Computed values

TaZr$_{2}$Ge$_{2}$ in P4/mbm, #127, (211)-oriented surface
functional: r2SCAN+rVV10
work function: 4.08 eV

chalcopyrite SnBeP$_{2}$
functional: evGW0 from r2SCAN
least direct gap by evGW0: 1.97 eV